Computed values

Task: estimate the r²SCAN+rVV10 result for a free-standing (010) film of 3 cation layers cut from polar orthorhombic (Pca21) HfO2 (polar axis c, bare) (remark: this method missed its lab check; it may have no barrier to the lower form; only metastable).
Answer: deviation of the cation interplanar spacing d_1,2 from its bulk value (planes indexed from the higher-vacuum-level surface) -1.0 % and deviation of the cation interplanar spacing d_2,3 from its bulk value (planes indexed from the higher-vacuum-level surface) -2.1 %